Calculated properties

Compound, Symmetry, Case, Theory, Remark, Result, experiment
Mg4Ni3Ga2O10, C2/m, -, HSE06 hybrid DFT, -, maximum atomic magnetic moment μ_max 1.68 Bohr magnetons; μ_0M_s 0.00 T; min(E_non-FM) − EFM -1.1 meV per magnetic atom, -
Cu4Te2SeF, I-42m, -, r2SCAN meta-GGA, -, calculated bandgap 0.00 eV, -
B-Nb2O5, C2/c, -, r2SCAN meta-GGA, -, calculated density 5.22 g/cm³; energy relative to competing phases -75 meV atom⁻¹; cohesive energy Ec 6.76 eV atom⁻¹, "density = 5.29 g/cm³ (B, X-ray); Nb2O5 (phase not stated): cohesive energy = 6.79 eV per atom"
Ni3Al4O9, C2/m, (100) face, r2SCAN meta-GGA, -, specific surface energy 0.87 J/m², -
CaMg3Ni2H8, C2/c, -, r2SCAN meta-GGA, -, incompressibility 47 GPa, -
Hf8TaTlGa2C6Bi2, R-3m, -, r²SCAN+rVV10, -, E_f -0.83 eV atom⁻¹, -
Ca6Ag2SnTe3, C2/m, -, r²SCAN+rVV10, -, calculated density 4.20 g/cm³; energy relative to competing phases 201 meV atom⁻¹; cohesive energy Ec 3.57 eV atom⁻¹, -
Pt2In3, P-3m1, -, r2SCAN meta-GGA, -, calculated density 12.08 g/cm³; energy relative to competing phases 41 meV atom⁻¹; cohesive energy Ec 4.29 eV atom⁻¹; DOS at EF 0.28 per eV per atom, -
NaGaGeSe4, I-4, -, r²SCAN+rVV10, -, calculated density 4.31 g/cm³; energy relative to competing phases 15 meV atom⁻¹; cohesive energy Ec 3.42 eV atom⁻¹, -
Cd6(SH)S5Cl, Pmc2_1, -, HSE06+D3, -, total magnetic moment per atom 0.00 Bohr magnetons per atom, -
ReCoB4, Pmma, -, DFT (PBEsol), -, calculated density 9.59 g/cm³; DOS at EF 0.28 per eV per atom, -
SrN2, I4/mmm, -, r²SCAN+rVV10, -, calculated density 4.21 g/cm³; energy relative to competing phases -204 meV atom⁻¹; cohesive energy Ec 4.58 eV atom⁻¹, -
Zn3SeS2, I-4m2, -, r2SCAN meta-GGA, -, volume per atom 20.6 Å³ per atom, -
In4Sn3O12, P-1, -, HSE06 hybrid DFT, -, calculated bandgap 2.83 eV, "In4Sn3O12 (R-3): optical gap = 3.5 eV (rough estimate from transmission spectrum, degenerate n-type sputtered film, optical transmission)"
NbGeAs, P4/nmm, -, revTPSS, -, calculated density 7.97 g/cm³; DOS at EF 0.30 per eV per atom, -
MnCr2O4, Fd-3m, (100) surface, r2SCAN meta-GGA, -, r2SCAN energy change on adsorption of H2 without dissociation -0.17 eV, -
cubic dizirconium carbide, Fd-3m, non-spin-polarized, r2SCAN meta-GGA, -, calculated density 6.16 g/cm³; cohesive energy Ec 7.07 eV atom⁻¹; DOS at EF 0.288 per eV per atom, -
CoGa2Al, Cmmm, (010) face, RPBE, -, C adsorption energy (RPBE) 3.46 eV; ΔE_CH3* (RPBE) 0.39 eV; RPBE-calculated ΔE_ads(C) − ΔE_ads(CH3) 3.07 eV, -
Au3GaAl8, I4/mmm, -, r2SCAN meta-GGA, -, incompressibility 109 GPa, -
TiRu4Al5, Cmmm, -, r2SCAN meta-GGA, -, calculated density 7.08 g/cm³; energy relative to competing phases -19 meV atom⁻¹; cohesive energy Ec 5.60 eV atom⁻¹; DOS at EF 0.26 per eV per atom, -
Ba2Al9, Cmcm, elements: metals, r2SCAN meta-GGA, -, formation energy of the most stable exchange antisite pair 2.46 eV, -
Sr3Al2P4, C2/c, V on Al's site, "derived from HSE06, and from the study of a defect (r²SCAN, against HSE06's band edges)", -, "V acceptor level depth from the VBM or CBM, whichever is closer 0.44 eV", -
Ag7NiAl7SiTe16, P2, -, HSEsol, -, maximum atomic magnetic moment μ_max 0.92 Bohr magnetons; μ_0M_s 0.01 T, -
CaBiGe(OH)Se3, C2/m, -, r²SCAN+rVV10, -, calculated offset of the lowest direct gap above the band gap Eg in a free-standing single layer 0.08 eV; isolated-layer ionization energy IE (work function if metallic) 1.52 eV; vacuum level difference across the freestanding monolayer 0.00 eV; calculated bandgap difference ΔEg (isolated layer minus bulk crystal) -0.18 eV; net sheet magnetisation of a free-standing layer 0 μB per nm², -
Mg5CdS6, C2/m, (10-1) face, r2SCAN meta-GGA, -, ionization energy 5.50 eV, -
Ta(SeO3)F3, R-3, -, vdW-DF-cx, -, total magnetic moment per atom 0.00 Bohr magnetons per atom, -
RbTaNb2O8, P1, -, r²SCAN+rVV10, -, total magnetic moment per atom 0.00 Bohr magnetons per atom, -
gold dioxide, Pnma, -, r²SCAN+rVV10, -, calculated density 10.47 g/cm³; energy relative to competing phases 301 meV atom⁻¹; cohesive energy Ec 3.03 eV atom⁻¹; DOS at EF 0.43 per eV per atom, -
Ti2ZnN, Cmcm, -, RPBE, −2.02 eV on another face, Cl adsorption energy (RPBE) -1.36 eV, -
Ba3Ru2O9, R-3c, -, r2SCAN meta-GGA, -, particle elongation (Gibbs–Wulff construction) 1; flatness of the equilibrium crystal habit 1.64; area fraction of the dominant facet family in the Wulff shape 84 %; mean specific surface energy of the Wulff polyhedron 0.43 J/m²; formation energy of a 5 nm nanoparticle -1.981 eV atom⁻¹; equilibrium morphology sphericity 0.83, -
HfZr2C3, Immm, (001) face, r2SCAN meta-GGA, -, workfunction 4.08 eV, -
TaPt2, Immm, -, r2SCAN meta-GGA, -, shear elastic modulus 112 GPa; Young modulus 297 GPa, -